According to RPBE, W replacing Cu at the (211) twin in θ-phase CuAl₂ (1.36 solute atoms per nm²) (remark: not checked against measurements; may include another fault beside the boundary) has a segregation energy from the same sort of site in bulk CuAl2 (negative if bound) (most stable site) of -0.58 eV.